Simulation summary

Within PBEsol+DMFT, LiRhO2 in R3m is found to have a maximum long-time d-shell magnetic moment in the paramagnetic phase of 0.000 Bohr magnetons and a maximum equal-time d-shell moment of 0.987 Bohr magnetons.
C54 TiGe2 ((001) biaxial strain, ε = -0.5%) was studied in PBEsol+DMFT, where its maximum long-time d-shell magnetic moment in the paramagnetic phase equals 0.073 Bohr magnetons, its maximum equal-time d-shell moment equals 1.638 Bohr magnetons and its QP mass enhancement equals 1.113.
Within PBEsol+DMFT, V3W5 in Im-3m is found to have a maximum long-time d-shell magnetic moment in the paramagnetic phase of 0.073 Bohr magnetons, a maximum equal-time d-shell moment of 1.780 Bohr magnetons and a QP mass enhancement of 1.090.
LuNi4Ge in F-43m (in the LuNi4Sn lattice) was studied in PBEsol+DMFT, where its maximum long-time d-shell magnetic moment in the paramagnetic phase equals 0.118 Bohr magnetons, its maximum equal-time d-shell moment equals 1.024 Bohr magnetons and its QP mass enhancement equals 1.530.
Within PBEsol+DMFT, CoZnSn2O6 in R3 is found to have a maximum long-time d-shell magnetic moment in the paramagnetic phase of 2.887 Bohr magnetons and a maximum equal-time d-shell moment of 2.908 Bohr magnetons.
β1-Ni3Si (sheared by +6.75% between the [110] and [001] axes) was studied in PBEsol+DMFT, where its maximum long-time d-shell magnetic moment in the paramagnetic phase equals 0.079 Bohr magnetons, its maximum equal-time d-shell moment equals 1.002 Bohr magnetons and its QP mass enhancement equals 1.475.
V3Se in Pm-3n was studied in PBEsol+DMFT, where its maximum long-time d-shell magnetic moment in the paramagnetic phase equals 0.121 Bohr magnetons, its maximum equal-time d-shell moment equals 1.852 Bohr magnetons and its QP mass enhancement equals 1.232.
Within PBEsol+DMFT, NiPtAl2 in Fm-3m is found to have a maximum long-time d-shell magnetic moment in the paramagnetic phase of 0.060 Bohr magnetons, a maximum equal-time d-shell moment of 0.925 Bohr magnetons and a QP mass enhancement of 1.131.
NbW2MoSi8 in Cmmm was studied in PBEsol+DMFT, where its maximum long-time d-shell magnetic moment in the paramagnetic phase equals 0.130 Bohr magnetons, its maximum equal-time d-shell moment equals 1.702 Bohr magnetons and its QP mass enhancement equals 1.048.
beta-NiMn ([111] axis strained uniaxially by +1.5%) was studied in PBEsol+DMFT, where its maximum long-time d-shell magnetic moment in the paramagnetic phase equals 3.658 Bohr magnetons and its maximum equal-time d-shell moment equals 3.786 Bohr magnetons.
Within PBEsol+DMFT, VNbMoP3 in R3 (+0.8% biaxial strain in the (0001) plane) is found to have a maximum long-time d-shell magnetic moment in the paramagnetic phase of 0.215 Bohr magnetons, a maximum equal-time d-shell moment of 1.860 Bohr magnetons and a QP mass enhancement of 1.181.
Within PBEsol+DMFT, Cs2RbRhCl6 in Fm-3m is found to have a maximum long-time d-shell magnetic moment in the paramagnetic phase of 0.016 Bohr magnetons and a maximum equal-time d-shell moment of 1.082 Bohr magnetons.
Within PBEsol+DMFT, Ti2Cu4Ni2B in I4/mmm is found to have a maximum long-time d-shell magnetic moment in the paramagnetic phase of 0.488 Bohr magnetons, a maximum equal-time d-shell moment of 1.704 Bohr magnetons and a QP mass enhancement of 1.341.
Cr3S2 in I4/mmm was studied in PBEsol+DMFT, where its maximum long-time d-shell magnetic moment in the paramagnetic phase equals 0.809 Bohr magnetons, its maximum equal-time d-shell moment equals 2.145 Bohr magnetons and its QP mass enhancement equals 1.675.
Pd7Cu in Fm-3m was studied in PBEsol+DMFT, where its maximum long-time d-shell magnetic moment in the paramagnetic phase equals 0.119 Bohr magnetons, its maximum equal-time d-shell moment equals 0.708 Bohr magnetons and its QP mass enhancement equals 1.207.
Within PBEsol+DMFT, FeCoNi2 in P4/mmm is found to have a maximum long-time d-shell magnetic moment in the paramagnetic phase of 2.314 Bohr magnetons and a maximum equal-time d-shell moment of 2.620 Bohr magnetons.
rutile RuO2 ((001) biaxial strain, ε = -1.5%) was studied in PBEsol+DMFT, where its maximum long-time d-shell magnetic moment in the paramagnetic phase equals 0.573 Bohr magnetons, its maximum equal-time d-shell moment equals 1.635 Bohr magnetons and its QP mass enhancement equals 1.577.
HfTiGe in Ima2 was studied in PBEsol+DMFT, where its maximum long-time d-shell magnetic moment in the paramagnetic phase equals 0.098 Bohr magnetons, its maximum equal-time d-shell moment equals 1.630 Bohr magnetons and its QP mass enhancement equals 1.108.
Co2Si in Fm-3m was studied in PBEsol+DMFT, where its maximum long-time d-shell magnetic moment in the paramagnetic phase equals 0.261 Bohr magnetons, its maximum equal-time d-shell moment equals 1.380 Bohr magnetons and its QP mass enhancement equals 1.519.
Within PBEsol+DMFT, TiSe in P-6m2 is found to have a maximum long-time d-shell magnetic moment in the paramagnetic phase of 0.080 Bohr magnetons, a maximum equal-time d-shell moment of 1.614 Bohr magnetons and a QP mass enhancement of 1.289.
TiAgAl2 in P4mm was studied in PBEsol+DMFT, where its maximum long-time d-shell magnetic moment in the paramagnetic phase equals 0.200 Bohr magnetons, its maximum equal-time d-shell moment equals 1.679 Bohr magnetons and its QP mass enhancement equals 1.168.
Within PBEsol+DMFT, MoGeSi in Fdd2 is found to have a maximum long-time d-shell magnetic moment in the paramagnetic phase of 0.055 Bohr magnetons, a maximum equal-time d-shell moment of 1.711 Bohr magnetons and a QP mass enhancement of 1.069.
KNbS2 in P63/mmc was studied in PBEsol+DMFT, where its maximum long-time d-shell magnetic moment in the paramagnetic phase equals 0.000 Bohr magnetons and its maximum equal-time d-shell moment equals 1.658 Bohr magnetons.
Within PBEsol+DMFT, FeCo4Al3 in P4/mmm (in the FeCo4Ga3 lattice) is found to have a maximum long-time d-shell magnetic moment in the paramagnetic phase of 2.529 Bohr magnetons and a maximum equal-time d-shell moment of 2.750 Bohr magnetons.
ilmenite NiTiO3 ([1-100] axis strained uniaxially by +1.5%) was studied in PBEsol+DMFT (remark: not the ground state), where its maximum long-time d-shell magnetic moment in the paramagnetic phase equals 1.857 Bohr magnetons and its maximum equal-time d-shell moment equals 1.900 Bohr magnetons.
Within PBEsol+DMFT, Ba3Mn2O5 in Immm (remark: not the ground state) is found to have a maximum long-time d-shell magnetic moment in the paramagnetic phase of 4.644 Bohr magnetons and a maximum equal-time d-shell moment of 4.684 Bohr magnetons.
LaMnSbO6 in P312 was studied in PBEsol+DMFT, where its maximum long-time d-shell magnetic moment in the paramagnetic phase equals 2.962 Bohr magnetons and its maximum equal-time d-shell moment equals 3.162 Bohr magnetons.
TaMnRu2 in P4/mmm was studied in PBEsol+DMFT, where its maximum long-time d-shell magnetic moment in the paramagnetic phase equals 3.572 Bohr magnetons and its maximum equal-time d-shell moment equals 3.747 Bohr magnetons.
Within PBEsol+DMFT, TiRuTe in F-43m is found to have a maximum long-time d-shell magnetic moment in the paramagnetic phase of 0.053 Bohr magnetons and a maximum equal-time d-shell moment of 1.555 Bohr magnetons.
half-Heusler VCoSn in F-43m was studied in PBEsol+DMFT, where its maximum long-time d-shell magnetic moment in the paramagnetic phase equals 0.092 Bohr magnetons and its maximum equal-time d-shell moment equals 1.946 Bohr magnetons.
Within PBEsol+DMFT, LuNi2Si2 in I4/mmm ([100] axis strained uniaxially by +2%) is found to have a maximum long-time d-shell magnetic moment in the paramagnetic phase of 0.062 Bohr magnetons, a maximum equal-time d-shell moment of 0.981 Bohr magnetons and a QP mass enhancement of 1.161.
CoGe2 in Pnnm was studied in PBEsol+DMFT, where its maximum long-time d-shell magnetic moment in the paramagnetic phase equals 0.183 Bohr magnetons, its maximum equal-time d-shell moment equals 1.368 Bohr magnetons and its QP mass enhancement equals 1.276.